First-principles data

CsHS (211) surface (space group I4/m, #87), top layer H, then Cs2S2, H and H, from the bulk band edges
functional: r2SCAN+rVV10
CBM depth below vacuum: 0.76 eV

zinc-blende MgSe (space group F-43m), (110) surface, ending in MgSe over MgSe, from the bulk band edges
functional: HSE06
CBM depth below vacuum: 3.22 eV

In5As3S3 (space group Pmm2), (110) surface, ending in half a plane of In over S, from the bulk band edges
functional: HSE06
CBM depth below vacuum: 4.67 eV

CoCrO4 (112) surface (space group Cmcm, #63), top layer O, then O, from the bulk band edges
functional: HSE06
CBM depth below vacuum: 5.53 eV

Na2Li2B2O5 (space group Cmcm), (110) surface, ending in half a plane of Na over Na, from the bulk band edges
functional: HSE06
CBM depth below vacuum: -0.82 eV

SrBr2·H2O (100) surface (space group Pnma, #62), top layer Br, then BrH, from the bulk band edges
functional: HSE06
CBM depth below vacuum: 2.08 eV

MgS (space group R3m), (11-20) surface, ending in MgS over MgS, from the bulk band edges
functional: HSE06
CBM depth below vacuum: 2.68 eV

CuMgP (001) surface (space group Pnma, #62), top layer Mg, then P, from the bulk band edges
functional: r2SCAN
CBM depth below vacuum: 3.08 eV

Ba2Fe3O8Y (101) surface (space group P4/mmm, #123), top layer O, then BaFe, from the bulk band edges
functional: HSE06
CBM depth below vacuum: 2.01 eV

AgAs2CuSr2 (0001) surface (space group P-6m2, #187), top layer half a plane of Sr, then CuAs, from the bulk band edges
functional: HSE06
remark: The ionisation energy lies outside the usual range, so it may be wrong
CBM depth below vacuum: 0.84 eV

InO4W (111) surface (space group Cmmm, #65), top layer O, then O and InW, from the bulk band edges
functional: HSE06
CBM depth below vacuum: 3.56 eV

C16H26Cu2N4O12 (001) surface (space group P-1, #2), top layer H, then H, H, C, O, HO (out of H2O) and C2H, from the bulk band edges
functional: HSE06
CBM depth below vacuum: 3.46 eV

normal spinel Mg2O4Ti (100) surface (space group Fd-3m, #227), top layer half a plane of Mg2O4, then Ti, from the bulk band edges
functional: HSE06
CBM depth below vacuum: 3.78 eV

Ge7Si25 (02-3) surface (space group P1, #1), top layer Ge5Si11, then Ge2Si14, from the bulk band edges
functional: HSE06
CBM depth below vacuum: 4.09 eV

BaFe2Se3 (100) surface (space group Pm, #6), top layer Se, then Ba, Se and 2 Fe, from the bulk band edges
functional: HSE06
CBM depth below vacuum: 3.32 eV

CoO6RuSr3 (001) surface (space group C2/c, #15), top layer Sr, then O, from the bulk band edges
functional: r2SCAN+U
CBM depth below vacuum: 2.09 eV

AgO8V3 (001) surface (space group P21/m, #11), top layer Ag, then O, from the bulk band edges
functional: r2SCAN
CBM depth below vacuum: 5.47 eV

Wadsley–Roth Nb9O25P (120) surface (space group I-4, #82), top layer O, then O, O, O and O, from the bulk band edges
functional: HSE06
CBM depth below vacuum: 5.36 eV

Ga2MnSe4 (101) surface (space group P-42m, #111), top layer half a plane of GaSe2, then Se, from the bulk band edges
functional: HSE06
CBM depth below vacuum: 4.22 eV

MnO8Pd2Zn2 (100) surface (space group C2/m, #12), top layer Zn, then 4 O, from the bulk band edges
functional: HSE06
CBM depth below vacuum: 5.15 eV

Zn3Te2Se (space group Cc), (010) surface, ending in Zn2TeSe over Zn, from the bulk band edges
functional: HSE06
CBM depth below vacuum: 3.52 eV

CuGaGeTe4 (101) surface (space group I-4, #82), top layer Te, then Cu, from the bulk band edges
functional: HSE06
CBM depth below vacuum: 4.78 eV

GeMnNa2O4 (010) surface (space group Pc, #7), top layer NaMnO, then O, O and Ge, from the bulk band edges
functional: HSE06
CBM depth below vacuum: 2.04 eV

cubic perovskite AgF3Zn (210) surface, top layer AgF, then ZnF2, from the bulk band edges
functional: r2SCAN
CBM depth below vacuum: 5.01 eV

KAs4O6(N3) (space group P6/mmm), (10-10) surface, ending in half a plane of O over 2 As, from the bulk band edges
functional: HSE06
CBM depth below vacuum: 1.41 eV

Al4O15Sc2Sr6 (201) surface (space group C2, #5), top layer O (out of SrAlO), then SrO, SrAl (out of SrAlO) and O, from the bulk band edges
functional: HSE06
CBM depth below vacuum: 1.29 eV

Al2CaS2Se2 (001) surface (space group Cccm, #66), top layer half a plane of Ca, then Se, from the bulk band edges
functional: r2SCAN
CBM depth below vacuum: 1.23 eV

As2Be2Ca (0001) surface (space group P-3m1, #164), top layer Be, then As, from the bulk band edges
functional: r2SCAN
CBM depth below vacuum: 3.72 eV

RhScZn4 (100) surface (space group F-43m, #216), top layer 2 Zn, then Sc, from the bulk band edges
functional: HSE06
CBM depth below vacuum: 3.71 eV

Bi3LuO6 (21-34) surface (space group R-3, #148), top layer O, then O and Bi2O, from the bulk band edges
functional: HSE06
CBM depth below vacuum: 1.69 eV

B2Ba2CdO6 (20-1) surface (space group C2/m, #12), top layer O, then B, from the bulk band edges
functional: HSE06
CBM depth below vacuum: 1.97 eV

AlCOSc (10-11) surface (space group R-3m, #166), top layer half a plane of Sc, then O, from the bulk band edges
functional: HSE06
CBM depth below vacuum: 1.89 eV